Calculated properties

r2SCAN molecular dynamics run on HfO₂(1̄11) (monoclinic, fluorinated, 18.3 F/nm²), recoil ejection of HfF from the surface, 12.42 eV kick of the HfF group as a whole away from the surface along its normal, attached through 4 Hf-O and 4 Hf-F bonds, Hf 2.02 Å below the topmost atom, 1.31 nm² cell at 0 K, one trajectory (remark: may be off, as the trajectory didn't conserve energy well) finished: angle of its flight from the normal (as the HfF3 comes clear) = 9 degrees, kinetic energy of its lateral motion (as the HfF3 comes clear) = 0.07 eV, kinetic energy of its rotation and vibration (as the HfF3 comes clear) = 0.62 eV, kinetic energy of the slab (as the HfF3 comes clear) = 2.05 eV, largest displacement in the slab (as the HfF3 comes clear) = 1.28 Å
PBE0-D3(BJ)/SMD//B3LYP-D4 run on the aqueous cleavage of the Ta-O bond of TaO(OH)2-OTaO(OH)2 (a cluster model of Ta2O5) by NH2OH (by its O), 3 further explicit waters, etchant at 1 mol/L, a path on which the metal first binds the new group (remark: this method missed its lab check; includes the metal's uptake of water; the metal may hold too few waters; forms with a further bridge, which can be much lower, were left out) finished: Gibbs energy of the reactant complex relative to the separated reactants (25 °C) = -60.0 kJ/mol, Gibbs energy of the first transition state relative to the separated reactants (Ta-O forms and H transfer, 25 °C) = -50.2 kJ/mol, Gibbs energy of the first intermediate relative to the separated reactants (with the bond whole and a new group other than water on the metal, 25 °C) = -85.3 kJ/mol, Gibbs energy of the second transition state relative to the separated reactants (H transfer, 25 °C) = -57.1 kJ/mol, Gibbs energy of the second intermediate relative to the separated reactants (with the bond whole and a new group other than water on the metal, 25 °C) = -60.8 kJ/mol, Gibbs energy of the third transition state relative to the separated reactants (Ta-O breaks, 25 °C) = -28.7 kJ/mol
r²SCAN run on amorphous In-Ga oxide (In:Ga = 1:1), Ga atom (bonded to 4 O; 1.94 Å from the defect) at an O vacancy (charge +2; the missing O was bonded to 1 In and 2 Ga; nearest metals Ga at 1.9 Å, Ga at 2.1 Å, In at 2.4 Å, In at 3.4 Å and In at 3.6 Å) (remark: not checked against measurements; a learned potential made the glass; without the cell's charged background, about 0.2 eV higher per unit of positive charge; with the core hole its sign may differ) finished: initial-state Ga 1s binding-energy shift (relative to its element's mean in the defect-free film) = 0.14 eV, initial-state Ga 1s binding-energy shift (relative to the same atom without the defect) = 0.15 eV
r2SCAN molecular dynamics run on bare rutile SnO2(110), recoil ejection of Sn from the surface, kick along the outward normal to the Sn atom, which has 5 Sn-O bonds to the surface and lies 1.59 Å below the highest atom, 1.29 nm² cell at 0 K, one trajectory after a recoil of 16.08 eV finished: gain in potential energy (at 89.61 fs) = 10.74 eV, gain in potential energy (at 110.61 fs) = 12.01 eV, gain in potential energy (at 134.61 fs) = 12.65 eV
harmonic transition-state theory on rev-vdW-DF2 run on HfSi(210) surface step from SiH₄* + F* to SiH₃* + HF* (reaction on the Si-terminated slab, bulk cell b < c < a) (remark: this method missed its lab check on barriers) finished: log10 of the forward rate constant in s⁻¹ (200 °C, per site at unit coverages) = -3.7, log10 of the forward rate constant in s⁻¹ (300 °C, per site at unit coverages) = -0.7, log10 of the forward rate constant in s⁻¹ (400 °C, per site at unit coverages) = 1.5, log10 of the backward rate constant in s⁻¹ (300 °C, per site at unit coverages) = 10.8
LAK on r2SCAN geometries run on amorphous Ga-Zn oxide (Ga:Zn = 1:1), Zn atom (neighbours O at 1.90, 2.03, 2.04 and 2.05 Å; nearest metal Zn at 2.79 Å; 3.89 Å from the defect) at interstitial H (charge +1; as a hydroxyl; nearest metals Ga at 2.4 Å, Zn at 2.6 Å, Ga at 3.2 Å, Zn at 3.4 Å and Zn at 3.6 Å) (remark: such values missed their lab check; a learned potential made the glass; includes a lasting rearrangement of the glass; the sign means little, as η is near 1) finished: quadrupole coupling C_Q of ⁶⁷Zn = -25.0 MHz, field-gradient asymmetry η = 0.95
LAK on r2SCAN geometries run on amorphous InGaZnO4 (cooled at 270 K/ps), Ga atom (neighbours O at 1.84 and 1.84 Å; H at 1.66 Å; nearest metal Zn at 2.71 Å; 1.34 Å from the defect) with the most spin in its sphere at an O vacancy holding one H (charge 0; as H on metal; the missing O was bonded to 1 In, 1 Ga and 1 Zn; nearest metals Ga at 1.3 Å, Zn at 2.2 Å, In at 2.3 Å, In at 3.1 Å and Ga at 3.5 Å) (remark: a learned potential made the glass; it may ionize in a larger cell; this form is never the stable one in HSE06) finished: net s spin on the atom (in its PAW sphere) = 0.088 electrons, net p spin on the atom (in its PAW sphere) = 0.107 electrons, net d spin on the atom (in its PAW sphere) = 0.008 electrons
RPBE on rescaled r2SCAN geometries run on tetragonal MoSi₂ [I4/mmm, #139], unsupported 1.19-nm-thick nanosheet with (101) faces, made, 12 atomic planes, both sides ending in Si 0.99 Å above the adjacent Mo plane as cut, ordered H overlayer adsorbed on the upper side at 7.4 atoms nm⁻², current in the [11̄1̄] direction at 300 K (remark: not checked against measurements) finished: ballistic conductance per width (Fermi level shifted by -0.2 eV) = 4.11 G₀/nm, ballistic conductance per width (Fermi level shifted by -0.1 eV) = 4.28 G₀/nm, ballistic conductance per width (Fermi level shifted by +0.1 eV) = 4.17 G₀/nm, ballistic conductance per width (Fermi level shifted by +0.2 eV) = 4.02 G₀/nm
r2SCAN on HSE06 geometries run on monoclinic ZrO₂ [P2₁/c, #14], gallium-for-zirconium substitution, charge 0, spin 1/2, about C1 symmetry, nucleus: Zr with 7 O at 2.05 to 2.29 Å, 2.29 Å from the atom with the most spin (remark: a lower, rearranged state exists) finished: quadrupole coupling eQVzz/h of ⁹¹Zr = -33.9 MHz, net spin on the atom (in its Voronoi cell) = -0.013 electrons
transition-state theory on RPBE//r2SCAN+rVV10 run on α-AlF₃(112̄0) surface, ligand transfer F* + AlCl(CH3)2 → Cl* + AlF(CH3)2, which hands Cl to a top Al atom (originally bonded to 5 F), periodic surface cell, 1.39 nm² in area (remark: r2SCAN+rVV10 missed its lab check on barriers; a higher saddle may lie on the way; a lower path may exist; the products lie above the transition state) finished: log10 of the rate constant of crossing the barrier in s⁻¹ (from the adsorbed state, 150 °C) = 7.7, log10 of the rate constant of crossing the barrier in s⁻¹ (from the adsorbed state, 250 °C) = 8.5, log10 of the rate constant of crossing the barrier in s⁻¹ (from the adsorbed state, 350 °C) = 9.1
binary-encounter-Bethe (BEB) theory on Hartree-Fock orbitals with an ωB97M-V threshold run on gaseous CuCl(OH), name: chloro(hydroxo)copper (remark: not checked against measurements) finished: total electron-impact ionization cross section at 12 eV = 0.137 Å², total electron-impact ionization cross section at 15 eV = 0.912 Å², total electron-impact ionization cross section at 20 eV = 2.50 Å²
PBEsol on rescaled r2SCAN geometries run on added chlorine atom in amorphous Ta₅₀C₂₅N₂₅, in one cell, at the highest saddle of the easiest endless path, with nearby atoms Ta 2.29, Ta 2.32, C 2.40, Ta 2.41, C 2.54, C 2.59, N 2.59, C 2.62 Å away, without zero-point energy (remark: not checked against measurements; for H in metallic glasses such barriers are mostly above the measured ones; a learned potential made the glass) finished: activation energy of permeation (per atom, from Cl2 gas) = 4.42 eV
HSE06 ΔSCF on r2SCAN geometries run on 4H-SiC [P63mc], N on C's site next to Sc on Si's site, 4H polytype, charge 0, on the C site with 4 Si at 1.88 to 1.90 Å and the Si site with 4 C at 1.88 to 1.89 Å, atom: N with 3 Si at 1.83 Å and 1 Sc at 2.11 Å, part of the defect (remark: such values missed their lab check) finished: core-level N 1s binding-energy shift (relative to N on C's site at charge +1) = -1.17 eV
r2SCAN+rVV10 run on N-covered Si(100) at 13.5 N atoms/nm², starting from the clean p(2×2) buckled-dimer surface, periodic surface cell, 1.18 nm² in area (remark: a rebuilt layer, which a real surface needn't reach) finished: number of broken back bonds in the cell = 22
r2SCAN on HSE06 geometries run on HfZrO4 [Pc], Ta on Hf's site next to Y on Zr's site, polar orthorhombic phase, Hf and Zr in alternate (001) planes, charge +1, spin 1/2, about C1 symmetry, nucleus: Zr with 7 O at 1.98 to 2.32 Å, 3.1 Å from the atom with the most spin (remark: a lower, rearranged state exists) finished: quadrupole coupling eQVzz/h of ⁹¹Zr = 30.0 MHz, net spin on the atom (in its Voronoi cell) = -0.006 electrons
optB86b-vdW on r2SCAN geometries run on hexagonal NbN [P6̄m2, #187], Ag impurity, rich limits from the elemental reference phases or the onset of spontaneous vacancy formation, neglecting secondary compound phases (remark: the same calculation in r2SCAN missed its lab check) finished: equilibrium activation energy of diffusion by Nb vacancies, from its most stable site (Nb-rich) = 5.83 eV, equilibrium activation energy of diffusion by Nb vacancies, from its most stable site (N-rich) = 3.16 eV
HSE06-D3(BJ)//r2SCAN+rVV10 run on bulk CuCl [F-43m], etch reaction CuCl(s) + PEt3(g) → CuCl(PEt3)(g) (remark: only r2SCAN+rVV10 has a lab check's verdict) finished: overall reaction energy per atom removed = 0.12 eV
harmonic transition-state theory on optB88-vdW//rev-vdW-DF2 run on the reaction IrCp(CO)2* → IrCp(CO)* + CO* on Ir(111) precovered with 7.4 O per nm², 1.61 nm² cell (remark: the same calculation in rev-vdW-DF2 missed its lab check on clean surfaces' barriers; may be too fast, as any rise to the separated fragments isn't counted) finished: log10 of the forward rate constant in s⁻¹ (200 °C) = 11.7, log10 of the forward rate constant in s⁻¹ (300 °C) = 11.8, log10 of the forward rate constant in s⁻¹ (400 °C) = 11.9, log10 of the reaction probability per collision from the gas (300 °C, if the layer doesn't block it) = 0.0
HSE06 run on diamond-cubic Ge, arsenic–bismuth defect pair (As_Ge–Bi_Ge), most favourable atomic arrangement for each defect charge (remark: the pair may not be bound) finished: transition level above valence band (+2/0) = 0.29 eV, pressure coefficient of the transition level's height above the valence band (+2/0) = -14 meV/GPa, pressure coefficient of the transition level's depth below the conduction band (+2/0) = 64 meV/GPa
PBEsol + non-self-consistent spin-orbit coupling on rescaled r2SCAN geometries run on orthorhombic RhSi [Pnma, #62], unsupported 0.46-nm-thick nanosheet with (010) faces, made, 3-layer slab at 300 K, current in the [100] direction (remark: not checked against measurements; functionals differ widely on its moments; run without spin, though it may be magnetic) finished: ballistic conductance per width (Fermi level shifted by -0.2 eV) = 1.96 G₀/nm, ballistic conductance per width (Fermi level shifted by -0.1 eV) = 2.64 G₀/nm, ballistic conductance per width (Fermi level shifted by +0.1 eV) = 2.78 G₀/nm, ballistic conductance per width (Fermi level shifted by +0.2 eV) = 2.80 G₀/nm
r²SCAN run on MgZnO₂ (space group 26, Pmc2₁) with an Ce concentration of 6.6×10²⁰ cm⁻³ on Mg sites (3.12% of them), neutral dopants arranged periodically in an ordered alloy, cell fixed to the undoped r2SCAN cell (remark: the same calculation in HSE06 missed its lab check) finished: change from spin-orbit coupling in the optical effective mass (undoped host with as many electrons in rigid bands) = 0.0 %
r2SCAN+rVV10 with HSE06 band edges run on As2Se3 [C2/m], Gd on As's site, on the 4i site with 6 Se neighbours at a mean 2.68 Å, with chemical potentials relative to the elements of 0 eV for Gd and 0 eV for As (remark: the guest's 4f shell is frozen; not checked against measurements) finished: formation energy with Fermi level at valence band top (charge +2) = -4.07 eV, formation energy with Fermi level at valence band top (charge 0) = -4.65 eV, formation energy with Fermi level in mid gap = -4.65 eV
r²SCAN run on a-InZnO (In:Zn = 2:1), Zn atom (neighbours O at 1.96, 1.96 and 2.00 Å; H at 1.71 Å; nearest metal Zn at 3.05 Å; 1.71 Å from the defect) at an O vacancy holding two H (charge 0; as two H on metals; the missing O was bonded to 2 In and 2 Zn; nearest metals Zn at 2.1 Å, In at 2.3 Å, In at 2.5 Å, In at 3.0 Å and Zn at 3.3 Å) (remark: not checked against measurements; a learned potential made the glass; includes a lasting rearrangement of the glass; with the core hole its sign may differ) finished: initial-state Zn 1s binding-energy shift (relative to its element's mean in the defect-free film) = 0.53 eV, initial-state Zn 1s binding-energy shift (relative to the same atom without the defect) = 0.53 eV
RPBE//rev-vdW-DF2 run on reaction Pt(CH3)3Cp(g) + 2 CH3CH2OH(g) → Pt(s) + CpH(g) + 2 CH3CHO(g) + 3 CH4(g) (remark: this method missed its lab check, putting depositions too far uphill) finished: electronic reaction energy = -2.04 eV, reaction free energy with each gas at 1 bar (200 °C) = -4.24 eV, reaction free energy with each gas at 1 bar (300 °C) = -4.63 eV, reaction free energy with each gas at 1 bar (400 °C) = -5.01 eV
HSE06 run on single Si vacancy in the near-interface region of SiO₂ on (111)-oriented Si, 1.5 Å from interface 2 into the Si, bonded to 4 Si atoms (remark: one site in one model; the carrier is trapped on other atoms nearby; this method missed its lab check) finished: isotropic Si-29 hyperfine coupling of the atom with the most spin (charge state -1) = -379.2 MHz
harmonic transition-state theory on RPBE//rev-vdW-DF2 run on reaction Al(CH3)3* → Al(CH3)2* + CH3* on Al/Sc-terminated Al3Sc(111) precovered with 2.5 Me-amd per nm², 2.03 nm² cell, Me-amd: N,N'-dimethylacetamidinate (remark: the layer rearranges into a higher form than its reference, and a lower one may exist; the barrier may be too high, as the path starts above the reactants' lowest state; the surface itself rearranges; the reactant is unbound in this method, so this means little) finished: log10 of the forward rate constant in s⁻¹ (200 °C) = 3.9, log10 of the forward rate constant in s⁻¹ (300 °C) = 5.5, log10 of the forward rate constant in s⁻¹ (400 °C) = 6.6
HSE06 ΔSCF on r2SCAN geometries run on amorphous In-Ga-Zn-O (In:Ga:Zn = 1:3:6), In atom (neighbours O at 2.05, 2.07, 2.14, 2.24, 2.33 and 2.60 Å; nearest metal Zn at 2.98 Å), undefected host, quenched structure no. 5 (remark: not checked against measurements; a learned potential made the glass) finished: core-level In 3d binding-energy shift (relative to its element's mean in the defect-free film) = 0.41 eV
rev-vdW-DF2 run on 6-layer MoS₂ in AbA BcB CaC BcB CaC BcB stacking, anion positions in capital letters, lowest atomic plane first (remark: not checked against measurements) finished: valence band maximum relative to the vacuum above = -5.479 eV, conduction band minimum relative to the vacuum above = -4.563 eV
HSE06-D3(BJ)//r2SCAN+rVV10 run on GaN(0001) with 0.75 ML F (relative to top-layer Ga), reaction Ga* + F* + C2H6(g) → Ga(C2H5)* + HF(g) at a top Ga atom (originally bonded to 3 N and 3 F), periodic surface cell, 1.40 nm² in area (remark: not checked against measurements; the polar slab has an unscreened field) finished: reaction energy of the ligand's uptake = 0.66 eV
a mean-field microkinetic model on rev-vdW-DF2 (worse than guessing on published processes) run on thermal ALD of W on W(110) using WF₆ and Si₂H₆, doses: 10 Pa for 2 s then 100 Pa for 10 s, with 5 s purges (remark: this model missed its lab check; some by-products' volatility is assumed; rests on which adsorbates are assumed to crowd each other; the film may be impure) finished: lowest temperature of the ALD window (scanned from 50 to 400 °C) = 125 °C, highest temperature of the ALD window (scanned from 50 to 400 °C) = 400 °C
HISS run on hexagonal La2O3 [P-3m1], Cu on La's site, net spin 1 μB at charge +1 and 0 μB at charge 0 (remark: it has rearranged away from the named sites; the same atoms are lower as another defect; the host itself traps this carrier about as well; this method missed its lab check) finished: transition level above valence band (+1/0) = 1.23 eV, transition level below conduction band (+1/0) = 4.66 eV
r2SCAN-D4/SMD//B3LYP-D4 run on Si-N bond-breaking reaction in wet etching of silicon nitride by aqueous H₃PO₄ plus H₃O⁺ (cluster model Si(OH)₃-N(SiH₃)₂), 3 extra explicit H2O, [preassociated etchant] = 1 M, associative mechanism (remark: this method missed its lab check) finished: Gibbs energy of the reactant complex relative to the separated reactants (25 °C) = 18.5 kJ/mol, Gibbs energy of the first transition state relative to the separated reactants (Si-O forms, 25 °C) = 62.1 kJ/mol, Gibbs energy of the intermediate relative to the separated reactants (adduct, 25 °C) = 31.4 kJ/mol, Gibbs energy of the second transition state relative to the separated reactants (Si-N breaks, 25 °C) = 38.2 kJ/mol, Gibbs energy of the product complex relative to the separated reactants (25 °C) = -15.1 kJ/mol